First-principles data

When CrPtRb4Se4 (space group P21) is calculated with GGA-PBE, the density is 4.72 g/cm³, the energy above competing phases is 55 meV/atom and the cohesive energy is 3.15 eV/atom.

When WCoSi (space group Imma) is calculated with r²SCAN, the density is 12.53 g/cm³, the cohesive energy is 6.13 eV/atom and the states at Fermi level is 0.46 per eV per atom.

When V2K9P4F5 (space group Cm) is calculated with r²SCAN, the density is 2.17 g/cm³, the energy above competing phases is 43 meV/atom, the cohesive energy is 3.49 eV/atom and the states at Fermi level is 0.02 per eV per atom.

When NiCs3O4 (space group I-42m) is calculated with r2SCAN+rVV10, the density is 4.64 g/cm³, the energy above competing phases is 142 meV/atom and the cohesive energy is 3.49 eV/atom.

When Pt5P2 (space group C2/c) (spin-restricted) is calculated with GGA-PBE, the density is 15.21 g/cm³, the cohesive energy is 5.21 eV/atom and the states at Fermi level is 0.38 per eV per atom.

We ran r²SCAN on Th4U3Tc3 (space group P63mc) and found that its density is 12.80 g/cm³, its energy above competing phases is 120 meV/atom, its cohesive energy is 5.95 eV/atom and its states at Fermi level is 1.31 per eV per atom.

When Li2CoFe3O8 (space group P-1) is calculated with r2SCAN+U, the density is 4.39 g/cm³ and the energy above competing phases is 58 meV/atom.

When Cu2Sr2O5 (space group Pbam) is calculated with r²SCAN, the density is 5.75 g/cm³, the energy above competing phases is 55 meV/atom, the cohesive energy is 4.61 eV/atom and the states at Fermi level is 0.24 per eV per atom.

When FeO2H (Cmc21) is measured, the density is 3.961 g/cm³ (lepidocrocite, X-ray). When lepidocrocite (FeO2H) (space group Cmc21) is calculated with GGA-PBE, the density is 3.92 g/cm³, the energy above competing phases is 56 meV/atom and the cohesive energy is 4.49 eV/atom.

When VAlI6 (space group C2/m) is calculated with r2SCAN+rVV10, the density is 4.55 g/cm³, the energy above competing phases is 71 meV/atom and the cohesive energy is 2.82 eV/atom.

When Cs2SiTe3 (space group C2/m) is calculated with GGA-PBE, the density is 3.74 g/cm³, the energy above competing phases is 32 meV/atom and the cohesive energy is 2.89 eV/atom.

When PbCaRb2Br6 (space group C2/m) is calculated with r2SCAN+rVV10, the density is 4.35 g/cm³, the energy above competing phases is 7 meV/atom and the cohesive energy is 3.41 eV/atom.